ordered Hf<sub>0.5</sub>Zr<sub>0.5</sub>O<sub>2</sub> (Pc, monoclinic), H<sub>i</sub>–Al<sub>Hf</sub>, polar orthorhombic phase, Hf and Zr in alternate (001) planes, charge -1, spin 1/2, about C1 symmetry, nucleus: Hf with 7 O at 2.06 to 2.34 Å, 3.28 Å from the atom with the most spin
functional: DD-PBE0 on HSE06 geometries
remark: hardly checked against measurements for such a metal; this charge is never the stable one; the isotropic part lacks core polarization
isotropic hyperfine coupling constant of ¹⁷⁷Hf: -12.2 MHz
axial part (A∥ − A<sub>iso</sub>)/2 of the ¹⁷⁷Hf hyperfine tensor: 2.02 MHz

m-HfO<sub>2</sub>, v<sub>O</sub>–Zr<sub>Hf</sub>, charge -1, spin 1/2, on the O site with 4 Hf at a mean 2.20 Å, about C1 symmetry, nucleus: Hf with 7 O at 2.04 to 2.25 Å, 5.74 Å from the atom with the most spin
functional: DD-PBE0 on HSE06 geometries
remark: hardly checked against measurements for such a metal; the orbital term is left out, and may be large; the isotropic part lacks core polarization
isotropic hyperfine coupling constant of ¹⁷⁷Hf: 16.6 MHz
axial part (A∥ − A<sub>iso</sub>)/2 of the ¹⁷⁷Hf hyperfine tensor: -0.37 MHz